Within r2SCAN meta-GGA, the Σ3 (112)[1$\bar{1}$0] symmetric tilt grain boundary in CsCl-type RuAl with interstitial O (preferred segregation site, areal solute density 1/0.87 nm⁻²) (remark: the host has moments that may be an artifact) is found to have a shortest O–Al interatomic distance involving the solute of 1.80 Å, a shortest O–Ru interatomic distance involving the solute of 2.21 Å, a net Bader charge of the O solute of -1.51 e and an O solute Voronoi volume of 9.0 Å^3.
Within scalar-relativistic r2SCAN, the He–Co pair (neutral atoms, isolated) (most stable electronic state found) is found to have an ε$_{HOMO}$(R = 1.2 Å) of -4.29 eV, an ε$_{HOMO}$(R = 1.3 Å) of -4.22 eV, an ε$_{HOMO}$(R = 1.4 Å) of -3.99 eV, an ε$_{HOMO}$(R = 1.5 Å) of -3.86 eV, an ε$_{HOMO}$(R = 1.6 Å) of -3.72 eV and an ε$_{HOMO}$(R = 1.8 Å) of -3.55 eV.
Within scalar-relativistic ωB97M-V, the Se–Os pair (neutral atoms, isolated) (collision: head-on, energy: CM frame, electronic state: lowest found) (remark: not checked against measurements; lacks spin-orbit coupling, which matters here) is found to have a r$_{min}$(E = 1 eV) of 1.775 Å, a r$_{min}$(E = 3 eV) of 1.711 Å, a r$_{min}$(E = 10 eV) of 1.574 Å, a r$_{min}$(E = 30 eV) of 1.391 Å and a r$_{min}$(E = 100 eV) of 1.150 Å.
C on S's site in zinc-blende CdS in F-43m was studied in r2SCAN meta-GGA, where its nearest-neighbour C–Cd distance, charge state 0 equals 2.23 Å, its carbon displacement from the lattice site in the 0 charge state equals 0.09 Å, its nearest-neighbour C–Cd distance, charge state -1 equals 2.18 Å and its carbon displacement from the lattice site in the -1 charge state equals 0.09 Å.
Within transition-state theory on HSE06-D3(BJ)//r2SCAN+rVV10 with a ωB97M-V cluster correction, the etch step (*N)2(*NH)Ge(NH2) + HF(g) + H2O(g) → (*N)2(*NH)GeF + H2O(g) + NH3(g) (HF replacing NH2, with H2O as the proton's relay; Ge in place of the reacting Si atom) on β-Si$_{3}$N$_{4}$(0001) slab capped with 6.0 NH$_{2}$/nm² and 6.0 NH/nm² (periodic slab with a lateral area of 1.50 nm²) (remark: r2SCAN+rVV10 missed its lab check on barriers) is found to have a log10 of the rate constant in s⁻¹ for reaction from the adsorbed state at 25 °C of -2.0, a log10 of the rate constant in s⁻¹ for reaction from the adsorbed state at 250 °C of 4.1 and a log10 of the rate constant in s⁻¹ for reaction from the adsorbed state at 600 °C of 7.3.
A surface O atom (bonded to Hf, and to Mo of the adsorbate; accepting an H bond from O; level with the adsorbate-free surface's top heavy atom) beside the adsorbed product of the step O-H* + Mo(NtBu)2(NMe2)2 → O-Mo(NtBu)2(NMe2)* + HNMe2 on hydroxyl-covered monoclinic HfO$_{2}$($\bar{1}$11) with OH densities of 2.3 nm⁻² (terminal) and 2.3 nm⁻² (bridging) (adsorption density 0.76 nm⁻²) was studied in r2SCAN+rVV10 (remark: the product may have lower forms), where its O-Hf bond distance equals 2.07 Å, its O–Mo bond length to the adsorbate equals 1.86 Å and its H···A distance as acceptor A in O–H···A equals 1.90 Å.
The reaction BuNH2 → C4H10N* + H* (by N-H scission; BuNH2 = butylamine) on bare Mo(110) (1.12 nm² cell) was studied in RPBE//r2SCAN+rVV10 (remark: r2SCAN+rVV10 missed its lab check on barriers), where its activation barrier from the adsorbed state equals 0.96 eV and its ΔE‡ relative to the separated reactants equals 0.59 eV.
Within transition-state theory with Eckart tunneling on r2SCAN-D4//ωB97X-D3(BJ), the gas-phase ligand exchange SiH3N(CH3)2 + Zn(C2H5)2 → SiH3CH2CH3 + Zn(N(CH3)2)(C2H5) (remark: not checked against measurements) is found to have a decadic logarithm of the reaction rate constant in cm³ per molecule per second at 100 °C in the high-pressure limit of -25.1, a decadic logarithm of the reaction rate constant in cm³ per molecule per second at 200 °C in the high-pressure limit of -23.3, a decadic logarithm of the reaction rate constant in cm³ per molecule per second at 300 °C in the high-pressure limit of -22.1 and a decadic logarithm of the reaction rate constant in cm³ per molecule per second at 400 °C in the high-pressure limit of -21.2.
The reaction C2H5O* + H2O → EtOH + OH* at a full inhibitor layer of ethanol (bound by EtOH → C2H5O* + ½ H2; 6.7 per nm²) on bare (100) face of TiN (surface cell area 1.78 nm², p = 10 Pa) was studied in transition-state theory on optB88-vdW//r2SCAN+rVV10 (remark: r2SCAN+rVV10 missed its lab check on layers' densities and losses; the reference surface relaxed to a lower form), where its Arrhenius activation energy E$_{a}$ with the adsorbed state as initial state, T = 250 °C equals 0.13 eV, its lg(k/s⁻¹) for the reaction starting from the adsorbed state, 250 °C equals 11.8, its Arrhenius activation energy of the gaseous product's desorption step, 250 °C equals 1.25 eV, its log10 k$_{des}$ (k$_{des}$ in s⁻¹) for the gaseous product at 250 °C equals 6.2 and its decadic logarithm of the reaction probability per incident molecule at 250 °C equals -4.4.
SiH$_{3}$/CoSi$_{2}$(111) (Si termination, PF$_{3}$ precoverage 1.8 nm⁻²) (simulation cell of 1.12 nm² in the surface plane) was studied in r2SCAN+rVV10//rev-vdW-DF2 (remark: the same calculation in rev-vdW-DF2 missed its lab check on clean surfaces), where its formation energy relative to SiH$_{4}$(g) and H$_{2}$(g) equals -1.00 eV and its change in adsorption energy relative to the clean surface (positive = weaker binding) equals 0.01 eV.
the gas-phase dissociative ionization e⁻ + IrCp(C2Me2)(CO) → IrCp(C2Me2) + CO⁺ + 2 e⁻ (C2Me2: 2-butyne) was studied in r2SCAN-D4//ωB97X-D3(BJ) (remark: not checked against measurements), where its E$_{th}$ (thermochemical, 0 K) equals 15.23 eV.
Within HISS, a vacancy of Ga in beta-Ga2O3 in C2/m (on the Ga site with 4 O neighbours at a mean 1.84 Å, net spin 2 μB at charge +1 and 1 μB at charge 0) (remark: the same atoms are lower as another defect; one charge is never the lowest (negative U); the host also self-traps holes; such barriers missed their lab check, and real ones can be far lower) is found to have a classical hole capture barrier at charge 0 from the configuration coordinate diagram of 0.16 eV and a hole capture barrier from Marcus theory (initial charge state 0) of 0.13 eV.
Within LAK ΔSCF on r2SCAN geometries, a Ga atom (neighbours O at 1.83, 1.85, 1.88 and 1.93 Å; nearest metal In at 2.96 Å) in amorphous In-Ga-Zn oxide (In:Ga:Zn = 3:1:1) (defect-free, quenched sample 1) (remark: not checked against measurements; a learned potential made the glass) is found to have a Ga 2p chemical shift in binding energy, referenced to the average of all Ga sites in the defect-free film of -0.10 eV.
Within DFT (PBEsol), Ruddlesden-Popper-type Sr$_{4}$Ti$_{3}$O$_{10}$ ((001) film clamped to the lattice of SrRuO3, space group Cmc21, the ideal Ruddlesden-Popper cell's axes a ≤ b) (remark: the same calculation in PBEsol on the r2SCAN+rVV10 structure missed its lab check; its symmetry isn't settled) is found to have a high-frequency dielectric constant along a of 5.73, a b-axis optical permittivity of 5.73 and an electronic (ion-clamped) permittivity along c of 5.52.
The etch step (*Si)2(*SiH)Si(OH) + HF(g) → (*Si)2SiF(OH) + *SiH2 (HF breaking the Si-Si dimer bond) on silicon (100)-(2×1) whose dimers each hold one OH and one hydrogen, with all OH on the same side of the row (lateral cell area of 1.18 nm²) was studied in r2SCAN+rVV10, where its ZPE correction to the activation energy from the adsorbed state equals -0.17 eV, its zero-point energy correction to the transition-state energy, relative to the separated reactants equals -0.07 eV, its zero-point energy contribution to the adsorption energy prior to reaction equals 0.1 eV and its ZPE(product) − ZPE(separated reactants) equals 0.03 eV.
Within r2SCAN+rVV10, hexagonal wurtzite GaN having Ca on 6.25% of its cation sites and compensating vacancies on 2.08% of its N sites (fully relaxed Ga$_{45}$Ca$_{3}$N$_{47}$ supercell, one special quasi-random structure) is found to have a density of 5.813 g/cm3, an effective polar optical phonon frequency in the plane normal to c of 533 cm^-1 and an effective polar optical phonon frequency parallel to the c axis of 498 cm^-1.
Within binary-encounter-Bethe (BEB) theory on Hartree-Fock orbitals with an ωB97M-V threshold, gaseous GeF2(OH)2 (name: difluorodihydroxygermane) (remark: not checked against measurements) is found to have a σ$_{ion}$ (total, electron impact, 15 eV) of 0.0923 Å², a σ$_{ion}$ (total, electron impact, 20 eV) of 0.930 Å², a σ$_{ion}$ (total, electron impact, 30 eV) of 3.30 Å², a σ$_{ion}$ (total, electron impact, 50 eV) of 5.88 Å², a σ$_{ion}$ (total, electron impact, 70 eV) of 6.95 Å² and a σ$_{ion}$ (total, electron impact, 100 eV) of 7.41 Å².
Within LC-ωPBE-D3(BJ)/SMD//B3LYP-D4, the breaking of the Si-Ge bond in a cluster model of SiGe, SiH(SiH$_{3}$)$_{2}$-GeH$_{3}$, on reaction with OH⁻ in the aqueous phase (3 additional explicit H₂O, etchant at 1 mol L⁻¹, associative reaction path) (remark: this method missed its lab check) is found to have a ΔG of the product complex vs. separated reactants (25 °C) of -40.4 kJ/mol.
oxygen vacancy in amorphous In–Ga–Zn–O (In:Ga:Zn = 3:1:2) (number of atoms: 168, sample index: 6) was studied in DD-PBE0 (remark: a learned potential made the glass; not checked against measurements; corrected for the glass's own relaxation), where its E$_{C}$ − ε(+2/0) with each charge state at its lowest-energy site equals -0.05 eV.
Within harmonic transition-state theory on rev-vdW-DF2, the reaction AlI$_{3}$* + CuCl* → AlClI$_{3}$* + Cu* on the Al-terminated θ-CuAl$_{2}$(001) surface (remark: this method missed its lab check on barriers; further bonds break past the saddle) is found to have a log₁₀(k$_{1}$/s⁻¹), forward step, per site with θ = 1 for each adsorbed reactant, T = 200 °C of 10.5, a log₁₀(k$_{1}$/s⁻¹), forward step, per site with θ = 1 for each adsorbed reactant, T = 300 °C of 11.0 and a log₁₀(k$_{1}$/s⁻¹), forward step, per site with θ = 1 for each adsorbed reactant, T = 400 °C of 11.3.
Within r2SCAN+rVV10, the reaction As-Se + H2O → As-OH + H-Se of one molecule with one As-Se bond in As$_{2}$Se$_{3}$ in the amorphous state (in the activated complex for reaction at As in 3-fold Se coordination, cleaving a typical 2.43 Å bond to Se that links 2 As at an angle of 98°) (remark: a learned potential made the glass) is found to have a magnitude of the imaginary frequency with all other glass atoms fixed of 612 cm^-1, a separation between the As under attack and the departing Se of 4.14 Å, a r(As_attacked–O_molecule) of 1.92 Å, a r(O_mol···H_transferred) of 1.25 Å and a r(leaving Se···transferred H) of 1.69 Å.
Within r2SCAN+rVV10, Ge-doped antipolar orthorhombic Pbca Hf$_{0.5}$Zr$_{0.5}$O$_{2}$ with 6.25% of the cation sites occupied by Ge (in-plane cell vectors of the polar phase's (111) plane scaled by -3% biaxial strain, own orientation of lowest energy, one special quasi-random Hf$_{15}$Zr$_{15}$Ge$_{2}$O$_{64}$ cell) is found to have a Ge effective coordination number of 5.8, an average bond length of Ge of 1.931 Å, a Hf effective coordination number of 6.8, an average bond length of Hf of 2.115 Å, a Zr effective coordination number of 6.7 and an average bond length of Zr of 2.125 Å.
A free-standing 1.11 nm thick (111) film of Ir in Fm-3m (5 atomic layers, with 7.8 F atoms/nm² adsorbed in an ordered layer on the top face) was studied in PBEsol on rescaled r2SCAN geometries, where its DOS at E$_{F}$ per conductor atom equals 1.16 states/(eV atom).
Acetic acid adsorbed on disordered RuO2 layer on Ru(0001), with 3.8 OH per nm² (a model of ruthenium's native oxide) (1.57 nm² cell, gas at 10 Pa) was studied in transition-state theory on r2SCAN+rVV10 (remark: not checked against measurements; one patch of a glass that a learned potential made), where its log10(θ) at adsorption-desorption equilibrium for the intact molecule, 250 °C, reactions ignored equals -0.1.
the gas-phase reaction ZnMe(NHMe) → ZnMe + NHMe was studied in ωB97M-V//PBE0-D3(BJ) (remark: not checked against measurements), where its bond-breaking enthalpy at 298 K equals 315.6 kJ/mol, its Gibbs free energy of reaction at 298 K and 1 bar equals 273 kJ/mol, its Gibbs free energy of reaction at 500 K and 1 bar equals 242 kJ/mol and its Gibbs free energy of reaction at 700 K and 1 bar equals 211 kJ/mol.
The reaction H* + Cl* → HCl(g) (recombinative desorption) at the two atoms of one dimer (Ge-H and Sn-Cl) on otherwise clean germanium (001)-(2×1) surface (2.56 nm² slab cell) was studied in r2SCAN+rVV10 (remark: the reference surface relaxed to a lower form), where its R(H-Cl) in the transition-state geometry, new bond equals 1.49 Å, its transition-state interatomic distance of the Ge–H bond broken in the reaction equals 1.96 Å, its transition-state interatomic distance of the Sn–Cl bond broken in the reaction equals 2.75 Å and its lower limit of the transition-state imaginary frequency equals 287 cm^-1.
Within LAK on r2SCAN geometries, an In atom (neighbours O at 2.03, 2.04, 2.05 and 2.09 Å; nearest metal Ga at 3.24 Å; 5.73 Å from the defect) at an O vacancy (charge +1; the missing O was bonded to 2 In, 1 Ga and 1 Zn; nearest metals In at 2.0 Å, Zn at 2.2 Å, Ga at 2.3 Å, In at 2.8 Å and Zn at 3.2 Å) in InGaZnO$_{4}$ in the amorphous state (remark: not checked against measurements; a learned potential made the glass; it may ionize in a larger cell; the isotropic part lacks core polarization; this form is never the stable one in HSE06) is found to have a ¹¹⁵In hyperfine tensor average (A$_{xx}$ + A$_{yy}$ + A$_{zz}$)/3 of 48.2 MHz, a ¹¹⁵In hyperfine coupling tensor principal component (smallest in magnitude) of 47.4 MHz, a second-strongest principal hyperfine coupling to the indium-115 nucleus of 47.8 MHz and a ¹¹⁵In HFCC (largest-magnitude principal component) of 49.4 MHz.
Within RPBE//rev-vdW-DF2, C adlayer on the Co(0001) surface (simulation cell of 0.85 nm² in the surface plane) (remark: not checked against measurements; lies above a mixture of thinner and denser layers in rev-vdW-DF2) is found to have an average formation energy per adsorbed species at 4.7 per square nanometre, relative to CH$_{4}$ and H$_{2}$ in the gas phase of 2.37 eV.
A surface O atom (bonded to Ru, and to Al of the adsorbate; 0.8 Å above the adsorbate-free surface's top heavy atom) beside reacted AlH3(NMe3) (split into C3H11AlN (on O and Ru) and H (on Ru)) on (0001) face of ruthenium with 25% of its hcp hollows filled by oxygen in a 2×2 superstructure (adsorption density 0.99 nm⁻²) was studied in r2SCAN on r2SCAN+rVV10 geometries (remark: other products may be lower), where its initial-state Bader charge of O (no core hole) equals -1.27 e and its Bader charge on O in the core-hole state, including the charge of the hole equals -0.84 e.
gaseous AlH2(N(CH3)2) (10 Pa in 100 Pa of N2) was studied in unimolecular rate theory on ωB97M(2)//PBE0-D3(BJ) (remark: the same calculation in ωB97M-V missed its lab check on main-group rates), where its log10(total rate constant/s⁻¹) for single-step unimolecular thermal decomposition at 100 °C equals -9.9, its log10(total rate constant/s⁻¹) for single-step unimolecular thermal decomposition at 200 °C equals -4.9, its log10(total rate constant/s⁻¹) for single-step unimolecular thermal decomposition at 300 °C equals -1.7, its log10(total rate constant/s⁻¹) for single-step unimolecular thermal decomposition at 400 °C equals 0.6 and its T at which k$_{uni}$,tot = 0.01 s⁻¹ (one-step decomposition) equals 290 °C.
wurtzite ZnO with 25% Mg on the cation sublattice (σ = 0, monodomain, single SQS configuration, Zn$_{36}$Mg$_{12}$O$_{48}$) was studied in r2SCAN meta-GGA (remark: not checked against measurements), where its piezoelectric constant e$_{33}$ equals 1.35 C/m², its piezoelectric constant e$_{31}$ equals -0.63 C/m², its piezoelectric constant e$_{15}$ equals -0.47 C/m² and its effective e$_{31}$ of a clamped film equals -1.34 C/m².
Within optB88-vdW on rev-vdW-DF2 geometries, an ordered monolayer of the thiol C12H10S (R-SH → RS* + H*, R = biphenyl-4-yl, H* on a surface anion) on clean (111) facet of Cu$_{2}$O (remark: not checked against measurements; a non-stoichiometric surface may be more stable; a small difference, which magnifies errors; at one density or more, the molecules pull a cation off the surface, and may etch it; at one density or more, includes a rearrangement of the surface) is found to have a ΔE$_{rxn}$ per additional molecule for a coverage change from 3.23 to 4.84 nm⁻² (exothermic if negative) of -1.8 eV.